Computed values

Formula  Space group  Case  Theory  Density of states within about 0.4 eV of the Fermi level [states/eV per atom]
CaRhCu4  F-43m  Zn substituting for Cu, 1 in 16  optPBE-vdW  0.456
tetragonal AgY4  I4/m  -  HSE  1.009